Simulation summary

gallium monoxide (GaO) (Pnnm) | DFT (r2SCAN) | calculated electronic band gap 1.97 eV
Sn$_2$AsP (R3m) | hybrid DFT (HSE06) | calculated electronic band gap 0.67 eV